Calculations on the band of the bend of CH bonded to two C and Ir (the 4th highest in wavenumber of 5 such; 2 modes per cell) at the reacting site after the step O-H* + Ir(MeCp)(chd) → O-Ir(chd)* + MeCpH (chd = 1,3-cyclohexadiene) on (101) surface of α-cristobalite SiO2 with 4.9 Q³ silanols/nm² (1.6 nm² per periodic cell) with GGA-PBEsol (remark: such values missed their lab check in r2SCAN+rVV10; the product may have lower forms) yield a harmonic vibrational frequency (intensity-weighted average) of 867 cm⁻¹.